compound & system & functional & remark & result \\
\hline
clean copper (111) surface & tetrakis(dimethylamido)hafnium adsorbed on a full inhibitor layer of 3-hexyne (bound by hexyne → C6H9* + ½ H2; 2.7 per nm²), 1.48 nm² cell, gas at 10 Pa & transition-state theory on r2SCAN+rVV10 & not checked against measurements; with estimated vibrations & log₁₀ of the equilibrium fractional surface coverage of the undissociated molecule at 250 °C, reactions excluded -9.5 \\
a-SiO2 (4.1 OH/nm²) & (cyclopentadienyl)tris(dimethylamido)hafnium adsorbed on a full inhibitor layer of methanesulfonic acid (bound by MeSO3H + OH* → CH3SO3* + H2O; 3.4 per nm²), less one molecule per cell,, 1.45 nm² cell, gas at 10 Pa & transition-state theory on HSE06-D3(BJ)//r2SCAN+rVV10 & not checked against measurements; one patch of a glass that a learned potential made; the slab has a lower form; with estimated vibrations & log₁₀ of the equilibrium fractional surface coverage of the undissociated molecule at 250 °C, reactions excluded -7.7 \\
amorphous Si3N4 with 4.3 NH2 and 4.3 NH per nm² & tricarbonyl(trimethylenemethane)ruthenium adsorbed on a full inhibitor layer of acetic acid (bound by AcOH + NH2* → C2H3O2* + NH3; 4.3 per nm²), less one molecule per cell,, 1.16 nm² cell, gas at 10 Pa & transition-state theory on HSE06-D3(BJ)//r2SCAN+rVV10 & not checked against measurements; one patch of a glass that a learned potential made; the slab has a lower form; with estimated vibrations & log₁₀ of the equilibrium fractional surface coverage of the undissociated molecule at 250 °C, reactions excluded -8.1 \\
a-HfO2 (6.7 OH/nm²) & trimethoxy(phenyl)silane adsorbed, 1.19 nm² cell, gas at 10 Pa & transition-state theory on HSE06-D3(BJ)//r2SCAN+rVV10 & not checked against measurements; includes a surface proton's move; one patch of a glass that a learned potential made & log₁₀ of the equilibrium fractional surface coverage of the undissociated molecule at 250 °C, reactions excluded -0.5 \\
clean (100)-oriented TiN surface & bis(ethylcyclopentadienyl)ruthenium adsorbed on a full inhibitor layer of dichlorodimethylsilane (bound by SiMe2Cl2 → SiC2H6Cl* + Cl*; 1.7 per nm²), 1.78 nm² cell, gas at 10 Pa & transition-state theory on rev-vdW-DF2//r2SCAN+rVV10 & not checked against measurements; with estimated vibrations & log₁₀ of the equilibrium fractional surface coverage of the undissociated molecule at 250 °C, reactions excluded -7.2 \\
(0001)-oriented 4H-SiC whose topmost Si atoms each carry one chemisorbed H & bis(cyclopentadienyl)ruthenium adsorbed, 0.98 nm² cell, gas at 10 Pa & transition-state theory on optB88-vdW//r2SCAN+rVV10 & not checked against measurements; on the hexagonally stacked one of this polytype's two terraces & log₁₀ of the equilibrium fractional surface coverage of the undissociated molecule at 250 °C, reactions excluded -7.9 \\
a-Al2O3 (7.2 OH/nm²) & H2 adsorbed on a full inhibitor layer of pyrrole (bound by pyrrole + OH* → C4H4N* + H2O; 2.7 per nm²), 1.11 nm² cell, gas at 10 Pa & transition-state theory on optB88-vdW//r2SCAN+rVV10 & r2SCAN+rVV10 missed its lab check on layers' densities and losses; one patch of a glass that a learned potential made; the slab has a lower form & log₁₀ of the equilibrium fractional surface coverage of the undissociated molecule at 250 °C, reactions excluded -8.1 \\
hydroxylated m-ZrO2(-111) slab carrying 4.5 bridging OH per nm² & MoO2Cl2 adsorbed on a full inhibitor layer of butylphosphonic acid (bound by BuPO3H2 + OH* → PC4H10O3* + H2O; 4.5 per nm²), 1.33 nm² cell, gas at 10 Pa & transition-state theory on HSE06-D3(BJ)//r2SCAN+rVV10 & not checked against measurements; the reference layer relaxed to a lower form; with estimated vibrations & log₁₀ of the equilibrium fractional surface coverage of the undissociated molecule at 400 °C, reactions excluded -8.8 \\
clean tungsten (110) surface & tetrakis(ethylmethylamido)hafnium adsorbed, 1.13 nm² cell, gas at 10 Pa & transition-state theory on rev-vdW-DF2//r2SCAN+rVV10 & this method missed its lab check on desorption; crowded by its periodic images & log₁₀ of the equilibrium fractional surface coverage of the undissociated molecule at 250 °C, reactions excluded 0.0 \\
clean ruthenium (0001) surface & dicarbonyl(cyclopentadienyl)(ethyl)ruthenium adsorbed on a full inhibitor layer of bis(dimethylamino)dimethylsilane (bound by SiMe2(NMe2)2 → SiC6H17N2* + ½ H2; 1.9 per nm²), 1.57 nm² cell, gas at 10 Pa & transition-state theory on rev-vdW-DF2//r2SCAN+rVV10 & not checked against measurements; with estimated vibrations & log₁₀ of the equilibrium fractional surface coverage of the undissociated molecule at 250 °C, reactions excluded -9.8 \\
amorphous WO3 with 4.1 OH per nm² (a model of tungsten's native oxide) & Mo(CO)6 adsorbed, 1.46 nm² cell, gas at 10 Pa & transition-state theory on HSE06-D3(BJ)//r2SCAN+rVV10 & not checked against measurements; one patch of a glass that a learned potential made & log₁₀ of the equilibrium fractional surface coverage of the undissociated molecule at 250 °C, reactions excluded -6.0 \\
bare Mo(110) & H2 adsorbed on a full inhibitor layer of acetic acid (bound by AcOH → C2H3O* + O* + ½ H2; 3.9 per nm²), 1.54 nm² cell, gas at 10 Pa & transition-state theory on r2SCAN+rVV10 & this method missed its lab check on layers' densities and losses & log₁₀ of the equilibrium fractional surface coverage of the undissociated molecule at 250 °C, reactions excluded -7.4 \\
Si0.5Ge0.5(100)-(2×1) with the dangling bond of each dimer atom saturated by one Cl & Ge2H6 adsorbed, 1.22 nm² cell, gas at 10 Pa & transition-state theory on ωB97M-V//r2SCAN+rVV10 & not checked against measurements; a lower, reacted state exists; one random arrangement of the alloy & log₁₀ of the equilibrium fractional surface coverage of the undissociated molecule at 250 °C, reactions excluded -9.3 \\
a-TiO2 (4.1 OH/nm²) & H2 adsorbed on a full inhibitor layer of 3-hexyne (bound by hexyne + H* → C6H11*; 2.7 per nm²), 1.46 nm² cell, gas at 10 Pa & transition-state theory on optB88-vdW//r2SCAN+rVV10 & r2SCAN+rVV10 missed its lab check on layers' densities and losses; one patch of a glass that a learned potential made & log₁₀ of the equilibrium fractional surface coverage of the undissociated molecule at 250 °C, reactions excluded -7.4 \\
bare Co(0001) & bis(ethylcyclopentadienyl)ruthenium adsorbed on a full inhibitor layer of acetic acid (bound by AcOH → C2H3O2* + ½ H2; 6.8 per nm²), less one molecule per cell,, 1.47 nm² cell, gas at 10 Pa & transition-state theory on optB88-vdW//r2SCAN+rVV10 & not checked against measurements; with estimated vibrations & log₁₀ of the equilibrium fractional surface coverage of the undissociated molecule at 250 °C, reactions excluded -4.6 \\